* (001) monoclinic CoGeO3 surface [C2/c, monoclinic], 4.9 Å thick layer: r2SCAN+rVV10 total magnetic moment per atom 0.60 Bohr magnetons per atom
* monoclinic CoPdAu2Sn4 [C2/m, monoclinic]: HSE06 hybrid DFT theoretical bandgap energy 0.00 eV